Simulation summary

Q: What does HSE06 give for CsK2OsO4 [I-4m2, #119]?
A: The theoretical Eg (direct) is 1.78 eV.

Q: What does r2SCAN give for Ti6BN3 [P2_1/m, #11]?
A: The Vzz at the B nucleus is 0.27 ×10²¹ V/m², the B quadrupolar asymmetry parameter ηQ is 0.84, the magnitude of CQ(B) is 0.262 MHz and the B NQR frequency ν_NQR (highest line) is 0.145 MHz.

Q: What does r2SCAN give for Cs4PaO2(CO3)3 [C2/c, #15]?
A: The per-atom electron population of the occupied C(2p) states is 1.4, the C 2p-band center vs. VBM (occupied states) is -5.31 eV, the per-atom electron population of the occupied O(2p) states is 4.7 and the O 2p-band center vs. VBM (occupied states) is -2.45 eV.

Q: What does r2SCAN+rVV10 give for Ba3BPS7 [Pnma, #62]?
A: The theoretical Eg (direct) is 2.54 eV.